## Rb3Ca2NpS6 (space group C2/m, No. 12)
r2SCAN+rVV10 results
ΔHf: -1.9 eV/atom

## Tl2ScNb6Cl18 (space group R-3, No. 148)
r2SCAN results
niobium 4d band centre (filled states only, valence band top at zero): -3.59 eV
3p-projected electron count per Cl site in the occupied bands: 5.4
chlorine 3p band centre (filled states only, valence band top at zero): -5.25 eV

## Sr3Pt7Ag2 (space group R-3m)
r2SCAN results
first-neighbor distance r(Pt–Pt): 2.74 Å
closest Pt–Ag contact distance: 2.77 Å
closest Sr–Pt contact distance: 3.15 Å
closest Sr–Ag contact distance: 3.18 Å

## Fe4ZnN (space group C2/c)
r2SCAN results
net spin moment: 1.7 μB per atom

## MgFeTi4O10 (space group Amm2, No. 38)
r2SCAN+U shifted to the HSE06 gap results
n∞: 2.21
high-frequency relative permittivity: 4.87
RI at 589 nm: 2.34
double refraction at long wavelengths: 0.102
birefringence Δn at 589 nm: 0.124
lowest photon energy with direct absorption coefficient α_dir ≥ 1 μm⁻¹: 2.02 eV

## TlCoFe2Cl8 (space group P-1)
r2SCAN results
⟨μ_spin(Co)⟩ including induced moments: 2.86 Bohr magnetons
⟨μ_spin(Fe)⟩ including induced moments: 4.42 Bohr magnetons

## Ba3Ag3Sn (space group C2/m, No. 12), Mössbauer hyperfine parameters of 119Sn
r2SCAN results
Sn isomer shift relative to CaSnO3 or SnO2: 1.95 mm/s
quadrupole splitting (QS) at the Sn site: -0.81 mm/s
principal component of the electric field gradient at the tin site: 8.81 ×10²¹ V/m²
Sn quadrupolar asymmetry parameter ηQ: 0.80

## BaV10O17 (space group C2/c, No. 15)
r2SCAN+U results
electron effective mass for density of states calculations: 6.0 m₀
NC (300 K): 3.6e+20 per cm³
spacing of the two lowest conduction bands in the spin channel of the CBM: 0.00 eV
energy distance to the bottom of the conduction band of opposite spin: 0.48 eV
effective mass (holes): 24 m₀
mh* (DOS): 11 m₀

## La2Mg6Zn3 (space group P-62m)
r2SCAN results
CIE L*: 85
a* (CIELAB colour): -3
b* coordinate in CIELAB colour space: 7
C*ab: 8

## NaHgIF2 (space group P2_1/m, No. 11)
r2SCAN+rVV10 results
electron effective mass for density of states calculations: 0.44 m₀
NC (300 K): 7.3e+18 per cm³
spacing of the two lowest CBs: 1.16 eV
effective mass (holes): 1.7 m₀
mh* (DOS): 3.8 m₀
effective density of states for holes at room temperature: 1.9e+20 per cm³

## ZrNb (space group Pmmn, No. 59)
r2SCAN results
first-neighbor distance r(Nb–Nb): 2.66 Å
closest Zr–Nb contact distance: 2.95 Å

## AuSn2Te (space group R3m, No. 160)
r2SCAN+rVV10 results
Re εr at 633 nm wavelength: -20
ε″(633 nm): 27